DFT results

Formula & System & Functional & Remark & ΔE$_{ads}$ for the molecularly adsorbed state (negative = stable) [eV] \\
\hline
non-crystalline SiO$_2$ with 4.1 surface OH groups per square nanometer & HfCl4 adsorbed on a full inhibitor layer of methanesulfonic acid (bound by MeSO3H + OH* → CH3SO3* + H2O; 3.4 per nm²), less one molecule per cell,, A = 1.45 nm² per cell & optB88-vdW//r²SCAN+rVV10 & not checked against measurements; one patch of a glass that a learned potential made; the slab has a lower form & -1.16 \\
clean (0001) facet of Ru & tricarbonyl(trimethylenemethane)ruthenium adsorbed on a full inhibitor layer of benzenethiol (bound by PhSH → C6H5* + S* + ½ H2; 1.9 per nm²), A = 1.57 nm² per cell & r²SCAN+rVV10 & not checked against measurements; it binds more strongly between the inhibitors & -0.64 \\
clean (110) facet of W & bis(tert-butylimido)bis(dimethylamido)molybdenum adsorbed on a full inhibitor layer of butylphosphonic acid (bound by BuPO3H2 → PC4H10O3* + ½ H2; 5.4 per nm²), A = 1.48 nm² per cell & optB88-vdW//r²SCAN+rVV10 & not checked against measurements; the reference layer relaxed to a lower form & -0.98 \\
β-Si$_3$N$_4$(0001) with 6.0 OH/nm² and 6.0 NH/nm² & tetrakis(dimethylamido)hafnium adsorbed on a full inhibitor layer of (dimethylamino)trimethylsilane (bound by SiMe3(NMe2) + H* → SiC3H9* + C2H7N; 2.0 per nm²), A = 1.50 nm² per cell & ωB97M-V//r²SCAN+rVV10 & not checked against measurements; the slab has a lower form & -0.61 \\